Simulation summary

| Crystal | System | Method | Remark | Second-lowest minority-spin Ti d conduction-band level, mean energy above the VBM [eV] | Lower edge of the second-lowest minority-spin Ti d band in the conduction band relative to the VBM [eV] | top of the second-lowest minority-spin Ti d level in the conduction band above the valence band edge [eV] | Filling of the second-lowest minority-channel Ti d resonance in the conduction band [%] | Titanium fraction of the second-lowest minority-spin Ti d-derived level in the conduction band [%] |
|---|---|---|---|---|---|---|---|---|
| α-Ga<sub>2</sub>O<sub>3</sub> in space group R-3c with Ti on 1.56% of its Ga sites, N(Ti) = 6.5×10²⁰ cm⁻³ | periodic array of neutral dopants, undoped r2SCAN lattice, site symmetry 1, no SOC | LAK on r2SCAN geometries | not checked against measurements; another form is close in energy, and other methods may prefer it | 6.56 | 6.55 | 6.57 | 0.0 | 70 |